First-principles data

* low-cristobalite SiO2(101) carrying 4.9 single (Q³) SiOH groups per 100 Å², reaction Sn-O-H* + ZrCl4 → Sn-O-ZrCl3* + HCl (next cycle's ligand exchange; following O-H* + SnCl4 → O-SnCl3* + HCl and then O-SnCl3* + H2O → O-SnCl2(OH)* + HCl and then O-SnCl2(OH)* + H2O → O-SnCl(OH)2* + HCl and then O-SnCl(OH)2* + H2O → O-Sn(OH)3* + HCl; the grafted Sn is bonded to one O and one OH of the surface), lateral cell size 1.63 nm²: HSE06-D3(BJ)//r²SCAN+rVV10 (remark: r2SCAN+rVV10 missed its lab check on barriers; a lower path may exist; the starting surface has a lower form) forward barrier from the adsorbed state 1.06 eV, TS energy relative to isolated reactants -0.79 eV, Ea,rev (from adsorbed products) 0.02 eV, largest energy rise from any state to any later state along the reaction coordinate, including product desorption 1.43 eV